We ran PET-OMat-S (machine-learned potential) on Cd substituting for Zn in ZnSb2 (space group P43212) (1 in 8) and found that its substitution energy is 0.14 eV.
We ran DFT-r2SCAN on the (110) face of tetragonal BeGeSb$_{2}$ (space group I$\bar{4}$2d) (10.3 Å thin film) and found that its electron affinity is 4.67 eV.
When the (101) face of tetragonal iron indium sulfide (FeIn$_{2}$S$_{4}$) (space group I$\bar{4}$2m) (4.9 Å thin film) is calculated with DFT-HSE06, the net magnetic moment is 0.57 μB per atom.
When Sc3Ir2Co (space group Cmmm) is calculated with DFT-PBEsol (remark: without LO-TO splitting), the highest zone-center phonon frequency is 351 cm⁻¹.